First-principles data

hydrogenated amorphous Si network (H12Si108) in which 10% of the atoms are H, reaction Si-Si + H2O → Si-OH + H-Si of one molecule with one Si-Si bond, at one 2.43 Å bond picked for a low transition state and for a low product, with the attacked Si bonded to 4 Si, and the leaving Si to 4 Si at angles of 62°, 91° and 119° to the bond by transition-state theory on r²SCAN+rVV10 (remark: not checked against measurements; a learned potential made the glass; some cells of the glass have a lower form; the highest of 2 saddles; no tunnelling or back reaction) -> log10 of the rate per bond in s⁻¹ (in equilibrium with the gas at 1 bar, 400 °C) -0.3, log10 of the rate per bond in s⁻¹ (in equilibrium with the gas at 1 bar, 900 °C) 2.1